TiV$_{5}$W$_{6}$ [No. 71]; rMS-RPBEl; DOS near E$_{F}$ (about ±0.4 eV) 0.982 states/eV per atom
L12-ordered CoPt$_{3}$, Ga-on-Pt substitution, 16.7% Ga; DFT-HSE06; DOS near E$_{F}$ (about ±0.4 eV) 0.306 states/eV per atom; spin polarisation near the Fermi level 1.05 %; net μ$_{spin}$ per cell 5.963 μB; max. atomic spin moment m$_{s}$ 2.546 μB
La$_{3}$N$_{2}$S [No. 164], neutral N vacancy defect, 24-atom cell, from the pure elements; r2SCAN+SOC; E$_{form}$ 3.8 eV
Ba$_{5}$Ag$_{3}$ [No. 69], neutral interstitial He atom, 32-atom cell, Ba-rich; r2SCAN+D4; E$_{form}$ 0.7 eV
Si$_{5}$Ge$_{7}$N$_{16}$ [No. 1], neutral N vacancy defect (site 14 of 16), 28-atom cell; DFT-PBEsol; calculated occupied-unoccupied gap 0.000 eV
TaWCN [No. 187], (11-20)-oriented surface, 7.3 Å film; DFT-r2SCAN; mean nearest-neighbor separation 2.113 Å; distance between the top and bottom atomic planes of the slab 5.780 Å; smallest interatomic separation 2.009 Å
CsNa2H2F [Immm], (010) surface, 6.9 Å film; DFT-PBEsol; surface energy γ 0.2 J/m2
MgPt$_{2}$In [No. 123], Ag-on-Pt substitution, 1 in 16; DFT-r2SCAN; energy of substitution 1.5 eV